solid Ba(C5Me5)2(thf)2, 4 formula units per primitive cell of the C2/c molecular crystal; r2SCAN+rVV10//rev-vdW-DF2 (remark: the same calculation in rev-vdW-DF2 missed its lab check on differences between like compounds); static sublimation energy (no vibrations): 197.0 kJ/mol; sublimation enthalpy at 298 K (estimated as the static energy minus 2RT): 192.0 kJ/mol
β-silicon nitride, pair made of a B dopant on a Si site and a H interstitial (B_Si–H_i), total magnetic moment 1 μB for q = -1 and 0 μB for q = -2, metastable configuration at q = -2; DD-r2SCAN + one-dimensional multiphonon theory with HSE06 coupling (remark: one charge is never the lowest (negative U); it has rearranged away from the named sites; the pair isn't bound at some charges; one vibration describes it poorly; from an extrapolated curve; other routes probably dominate; depends on where the coupling is taken; such values missed their lab check badly, and real capture can be far faster); direct multiphonon capture cross-section at 300 K (hole capture at charge -2): 1.2e-17 cm²
adsorbed CoCl2 on Co/Si-terminated CoSi(100); rev-vdW-DF2; zero-point energy change on adsorption: 0.04 eV; net Bader charge on the adsorbate: -0.94 e; work function change on adsorption (one adsorbate per 1.17 nm²): 0.44 eV; highest harmonic wavenumber of the adsorbate: 316 cm-1
aqueous-phase [CoCl4(H2O)2]−, singlet state, octahedral geometry; B3LYP-D4/C-PCM with no outer waters (remark: a closed shell was kept, though an open one is lower; a structure keeps a stray imaginary mode); highest harmonic wavenumber: 3776 cm-1
3C-SiC (space group F-43m), Er incorporated on the C sublattice, charge +3, Er relaxed off the site, like an interstitial beside a vacancy, no free-carrier scattering, 1e20 defects/cm³; r2SCAN + T-matrix and Boltzmann transport (remark: this method missed its lab check on dopants that give free carriers; may not be converged in the phonon mesh); lattice thermal conductivity at 300 K (with only the defect's mass change): 173 W/(m K)
Ta on the Al site at the (101)[010] symmetric tilt grain boundary of θ-CuAl2, solute coverage 1.08 atoms/nm²; GGA-PBEsol (remark: not checked against measurements; a lower structure of the clean boundary exists); segregation energy from the same sort of site in bulk CuAl2 (negative if bound) (most stable site): -0.09 eV
gaseous ZrF4(C2H4); PBE0-D3(BJ); dipole moment: 2.80 D; HOMO energy: -9.18 eV; theoretical HOMO-LUMO gap: 7.68 eV; zero-point energy: 160.8 kJ/mol; standard entropy at 298 K: 424 J/(mol K); harmonic wavenumber of the strongest infrared band: 661 cm-1
reaction Co(acac)* → Co* + acac* on Si-terminated CoSi2(111), acac: acetylacetonate; optB88-vdW//rev-vdW-DF2 (remark: this method puts whole depositions too far uphill); reaction energy (each species adsorbed separately): -0.13 eV
amorphous multicomponent oxide with In, Ga and Zn cations in a mole ratio of 5:1:6, In atom (bonded to 6 O; 2.62 Å from the defect) at interstitial H (charge -1; as H on metal; nearest metals Zn at 1.7 Å, In at 2.0 Å, In at 2.6 Å, Zn at 3.0 Å and Ga at 3.1 Å); HSE06 on r2SCAN geometries (remark: such values missed their lab check, which had only other elements; a learned potential made the glass; usually not the lowest form at this charge); quadrupole coupling C_Q of ¹¹⁵In: 193 MHz
monoclinic hafnium oxide (space group No. 14), pair made of a Sn dopant on a Hf site and a missing O atom (Sn_Hf–V_O), O sublattice position coordinated by 3 Hf atoms, mean separation 2.08 Å, total spin magnetization 1 μB (charge state +1), 0 μB (charge state 0); HISS (remark: one charge is never the lowest (negative U); the host also self-traps holes; such barriers missed their lab check, and real ones can be far lower); classical capture barrier from the configuration-coordinate curves (hole capture at charge 0): 0.82 eV; Marcus capture barrier (hole capture at charge 0): 0.61 eV
amorphous In-Zn oxide (In:Zn = 1:1), In atom (bonded to 6 O at 2.05 to 2.26 Å), defect-free, quenched sample 4; r²SCAN (remark: such values missed their lab check, which had only other elements; a learned potential made the glass); quadrupole coupling C_Q of ¹¹⁵In: -193 MHz; field-gradient asymmetry η: 0.65
Si(100)-(2×1):H,OH (one of each per dimer, OH at the same end of every dimer in a row), band of the Hf-N stretch of N bonded to two C and Hf (mixed with the rock of CH3 bonded to N; 3 modes per cell) at the reacting site after the step O-H* + Hf(NEtMe)4 → O-Hf(NEtMe)3* + HNEtMe, simulation cell of 1.2 nm²; r2SCAN+rVV10 (remark: the product may have lower forms); harmonic wavenumber of the band's lowest mode: 519 cm-1; harmonic wavenumber of the band's highest mode: 579 cm-1